Computed values

splitting of Ti(CH3)Cl3* into TiCl3* and CH3* on the C54-TiSi2(111) surface with silicon as the outermost layer / RPBE//rev-vdW-DF2 (remark: the surface itself rearranges) / transition-state energy relative to the adsorbed reactant: 0.42 eV / saddle-point energy with respect to the gaseous reactant: 0.51 eV
amorphous InZnO_x (In/Zn = 2/1), In atom (bonded to 6 O; 3.60 Å from the defect) at interstitial H (charge -1; as H on metal; nearest metals Zn at 1.7 Å, In at 2.0 Å, Zn at 2.7 Å, In at 2.8 Å and In at 3.2 Å) / r2SCAN (remark: such values missed their lab check, which had only other elements; a learned potential made the glass; usually not the lowest form at this charge) / C_Q(¹¹⁵In): -167 MHz / EFG asymmetry parameter η: 0.84
cyclo[CH2CH2CH2CH2CH] adsorbed on Mo/N-terminated β-Mo2N(001) / optB88-vdW//rev-vdW-DF2 (remark: the same calculation in rev-vdW-DF2 missed its lab check) / reaction energy of formation from gaseous CH4 and gaseous H2: 3.04 eV
amorphous InGaZnO4, In atom (neighbours O at 2.14, 2.17, 2.18, 2.18, 2.19 and 2.29 Å; nearest metal In at 3.22 Å; 3.72 Å from the defect) at interstitial H (charge 0; as H on metal; nearest metals Zn at 1.9 Å, In at 2.7 Å, Ga at 2.9 Å, Ga at 3.2 Å and In at 3.2 Å) / HSE06 on r2SCAN geometries (remark: a learned potential made the glass; the structure isn't a minimum in HSE06; this method's Ga and In couplings were 30 to 70% too small in two measured radicals; the isotropic part lacks core polarization; this form is never the stable one in HSE06) / isotropic ¹¹⁵In HFCC: -18.1 MHz / smallest-magnitude principal value of the ¹¹⁵In hyperfine tensor: -17.5 MHz / second-strongest principal hyperfine coupling to the indium-115 nucleus: -18.2 MHz / ¹¹⁵In HFCC (largest-magnitude principal component): -18.5 MHz
non-crystalline Si3N4 functionalized with NH2 at 4.3 groups/nm² and NH at 4.3 groups/nm², I atom (bonded to Hf; one of 4 alike) of intact adsorbed HfI4, surface coverage 0.86 nm⁻² / r2SCAN ΔSCF on r2SCAN+rVV10 geometries (remark: not checked against measurements; one small patch, and a learned potential made the glass; the surface is metastable, as it has a lower form; at best metastable, as a reacted form is lower) / I 3d5/2 core-level shift with respect to Hf-bound I in gaseous HfI4: -3.34 eV / initial-state contribution to the iodine 3d5/2 chemical shift from iodine bonded to hafnium in HfI4 vapour: -2.27 eV / final-state term of ΔBE(I 3d5/2) vs. gas-phase HfI4 (reference I bonded to Hf): -1.07 eV
alpha-Al2O3, H_i-Si_Al associate, q = +1, S = 1/2, approximately C1 symmetry / r2SCAN on HSE06 geometries (remark: this charge is never the stable one) / sum of Al atomic spin populations: 0.01 electrons / sum of H atomic spin populations: 0.66 electrons / sum of O atomic spin populations: 0.33 electrons / sum of Si atomic spin populations: 0.00 electrons
amorphous In-Ga-Zn oxide (In:Ga:Zn = 1:2:1), Zn atom (bonded to 4 O and 1 H; to 4 O without the defect; 2.05 Å from the defect) at interstitial H (charge -1; as H on metal; nearest metals Ga at 1.6 Å, Zn at 2.1 Å, Ga at 2.7 Å, Ga at 3.1 Å and Ga at 3.2 Å) / r2SCAN (remark: such values missed their lab check; a learned potential made the glass; usually not the lowest form at this charge; includes a lasting rearrangement of the glass) / ⁶⁷Zn quadrupolar coupling constant C_Q: 30.0 MHz / EFG asymmetry parameter η: 0.46
reaction SiH* → H* + Si* on Si-terminated ZrSi2(021) (axes c < a < b) / harmonic transition-state theory on r2SCAN+rVV10//rev-vdW-DF2 (remark: the same calculation in rev-vdW-DF2 missed its lab check on barriers) / lg(k_fwd/s⁻¹) at 200 °C: 6.9 / lg(k_fwd/s⁻¹) at 300 °C: 7.9 / lg(k_fwd/s⁻¹) at 400 °C: 8.7 / log10 of the reverse rate constant in s⁻¹ at 300 °C, per site at unit coverages: 6.0